{"compound": "sodium yttrium sulfide", "space_group": "R-3m, No. 166", "system": "(11-20)-oriented surface, 4.0 Å slab", "method": "DFT (PBE)", "specific surface energy [J/m2]": 0.6}
{"compound": "MgCd2Zn2Te5", "space_group": "R3m, No. 160", "system": "(11-20)-oriented surface, 8.9 Å slab", "method": "r2SCAN meta-GGA", "specific surface energy [J/m2]": 0.3}
{"compound": "Fe2Co5", "space_group": "C2/m, No. 12", "system": "(100)-oriented surface, 3.9 Å slab", "method": "DFT-LDA", "remark": "doubtful: it includes the strain energy of another functional's geometry", "specific surface energy [J/m2]": 3.7}
{"compound": "CoFe", "space_group": "Cmme, No. 67", "system": "(110)-oriented surface, 9.1 Å slab", "method": "MACE-MPA-0 (machine-learned potential)", "specific surface energy [J/m2]": 2.6}
{"compound": "TaNbN2", "space_group": "Amm2, No. 38", "system": "(100)-oriented surface, 4.4 Å slab", "method": "SCAN", "remark": "doubtful: it includes the strain energy of another functional's geometry", "specific surface energy [J/m2]": 3.3}
{"compound": "indium antimonide", "space_group": "Pa-3, No. 205", "system": "(001)-oriented surface, 11.9 Å slab", "method": "r2SCAN meta-GGA", "specific surface energy [J/m2]": 0.4}
{"compound": "Ta2Se", "space_group": "P4/nmm", "system": "(100) surface, 5.0 Å film", "method": "rev-vdW-DF2", "remark": "doubtful: it includes the strain energy of another functional's geometry", "specific surface energy [J/m2]": 1.9}
{"compound": "InGaAlAs3", "space_group": "P3m1", "system": "(11-20) surface, 6.3 Å film", "method": "DFT-LDA", "remark": "doubtful: it includes the strain energy of another functional's geometry", "specific surface energy [J/m2]": 0.8}
{"compound": "RhNi2Al3", "space_group": "C2/m, No. 12", "system": "(001)-oriented surface, 18.7 Å slab", "method": "MACE-MPA-0 (machine-learned potential)", "specific surface energy [J/m2]": 1.5}
{"compound": "MoSi3C4", "space_group": "P3m1, No. 156", "system": "(11-20)-oriented surface, 6.2 Å slab", "method": "vdW-DF-C09", "remark": "doubtful: it includes the strain energy of another functional's geometry", "specific surface energy [J/m2]": 2.8}
{"compound": "Ge2BiSbTe5", "space_group": "Cm, No. 8", "system": "(010)-oriented surface, 6.2 Å slab", "method": "DFT (PBE)", "specific surface energy [J/m2]": 0.1}
{"compound": "Ru2Si", "space_group": "Pnma, No. 62", "system": "(100)-oriented surface, 7.9 Å slab", "method": "r2SCAN meta-GGA", "specific surface energy [J/m2]": 2.6}
{"compound": "TiIrO4", "space_group": "Cmmm", "system": "(010) surface, 13.1 Å film", "method": "DFT (PBE)", "specific surface energy [J/m2]": 0.8}
{"compound": "Al3PAs2", "space_group": "P3m1", "system": "(11-20) surface, 8.0 Å film", "method": "r2SCAN meta-GGA", "specific surface energy [J/m2]": 0.9}
{"compound": "NaNO2", "space_group": "Imm2", "system": "(110) surface, 11.9 Å film", "method": "DFT (PBEsol)", "specific surface energy [J/m2]": 0.1}
{"compound": "matlockite PbFCl", "system": "(100)-oriented surface, 8.0 Å slab", "method": "DFT-LDA", "specific surface energy [J/m2]": 0.4}
{"compound": "In2AlNSb2", "space_group": "I-4m2, No. 119", "system": "(100)-oriented surface, 6.2 Å slab", "method": "DFT (PBEsol)", "specific surface energy [J/m2]": 0.5}
{"compound": "Fe2Co", "space_group": "Fmmm, No. 69", "system": "(001)-oriented surface, 12.1 Å slab", "method": "PET-OMat-S (machine-learned potential)", "specific surface energy [J/m2]": 2.5}
{"compound": "chalcopyrite CuInSe2", "space_group": "I-42d", "system": "(110) surface, 8.2 Å film", "method": "PET-OMat-S (machine-learned potential)", "specific surface energy [J/m2]": 0.3}
{"compound": "CoPtGeSi", "space_group": "P2_1, No. 4", "system": "(100)-oriented surface, 9.5 Å slab", "method": "PET-OMat-S (machine-learned potential)", "specific surface energy [J/m2]": 0.7}
{"compound": "CaCo2P2", "space_group": "I4/mmm, No. 139", "system": "(100)-oriented surface, 7.7 Å slab", "method": "revPBE", "remark": "doubtful: it includes the strain energy of another functional's geometry", "specific surface energy [J/m2]": 1.3}
{"compound": "alpha-Ga2O3", "space_group": "R-3c", "system": "(0001) surface, 4.5 Å film", "method": "DFT-LDA", "remark": "doubtful: it includes the strain energy of another functional's geometry", "specific surface energy [J/m2]": 1.5}
{"compound": "In2GaP3", "space_group": "I-4m2, No. 119", "system": "(100)-oriented surface, 6.1 Å slab", "method": "PBE+D3(BJ)", "remark": "doubtful: it includes the strain energy of another functional's geometry", "specific surface energy [J/m2]": 0.9}
{"compound": "TiO2(B)", "space_group": "C2/m", "system": "(100) surface, 5.9 Å film", "expt.": "TiO2 (rutile, P42/mnm): mean surface energy = 2.2 J/m² (anhydrous surface)", "method": "MACE-MPA-0 (machine-learned potential)", "specific surface energy [J/m2]": 0.3}
{"compound": "LiAg", "space_group": "R-3m", "system": "(10-10) surface, 5.9 Å film", "method": "PET-OMAD-S (machine-learned potential)", "specific surface energy [J/m2]": 0.9}
{"compound": "MgAgAs-type LuNiSb", "system": "(110)-oriented surface, 4.4 Å slab", "method": "DFT (PBEsol)", "specific surface energy [J/m2]": 1.4}
{"compound": "AuCoAs2", "space_group": "P-3m1, No. 164", "system": "(11-20)-oriented surface, 3.8 Å slab", "method": "SevenNet-l3i5 (machine-learned potential)", "specific surface energy [J/m2]": 0.6}
{"compound": "NbVC", "space_group": "P2_1/m, No. 11", "system": "(010)-oriented surface, 6.0 Å slab", "method": "DFT (PBEsol)", "specific surface energy [J/m2]": 3.4}
{"compound": "In2AlSb2As", "space_group": "Imm2", "system": "(010) surface, 6.6 Å film", "method": "r2SCAN meta-GGA", "remark": "doubtful: it includes the strain energy of another functional's geometry", "specific surface energy [J/m2]": 0.5}
{"compound": "PtPdGeSi", "space_group": "Pmc2_1, No. 26", "system": "(010)-oriented surface, 18.3 Å slab", "method": "PW91", "remark": "doubtful: it includes the strain energy of another functional's geometry", "specific surface energy [J/m2]": 1.4}
{"compound": "Ga2Al3As5", "space_group": "I-4m2, No. 119", "system": "(100)-oriented surface, 8.1 Å slab", "method": "PET-MAD-S 1.6+D3(BJ) (machine-learned potential)", "specific surface energy [J/m2]": 0.9}
{"compound": "MnP-type platinum monogermanide", "system": "(100)-oriented surface, 5.7 Å slab", "method": "DFT (PBEsol)", "specific surface energy [J/m2]": 1.5}